Computed values

Crystal & Space group & Theory & Remark & ΔE$_{f}$ [eV/atom] \\
\hline
orthorhombic Mg$_{2}$Hg$_{2}$S$_{3}$Te & Pmmm & TM & - & -0.64 \\
Ge2SnO4 & C2/m & DFT-PBEsol & - & -1.44 \\
rhombohedral CaYSeS & R3m & BEEF-vdW & - & -2.01 \\
tetragonal PuPd$_{2}$Si$_{2}$ & I4/mmm & DFT-PBEsol & - & -0.86 \\
trigonal Ni$_{9}$Cd$_{3}$CN$_{2}$ & P$\bar{3}$m1 & DFT (r2SCAN) & - & -0.07 \\
cubic CoFeAs & F$\bar{4}$3m & rSCAN & doubtful: it includes the strain energy of another functional's geometry & 0.20 \\
orthorhombic V$_{2}$Pd$_{3}$Au$_{3}$ & Fmmm & MACE-MPA-0 (machine-learned potential) & - & -0.08 \\
tetragonal Mn$_{2}$Zr$_{2}$CGe$_{2}$ & I4/mmm & hybrid DFT (HSE06) & doubtful: it includes the strain energy of another functional's geometry & -0.42 \\